With DFT-r2SCAN, we obtain for a substitutional Ga impurity at the In site in indium monosulfide [No. 58] (1/16 substitution) a lattice constant a of 4.719 angstrom, a cell parameter along the b axis of 10.60 angstrom, a cell length c of 3.942 angstrom, an average of the 4 shortest interatomic distances from the doping site of 2.445 angstrom and a relative variation of the volume per atom of -0.690 %.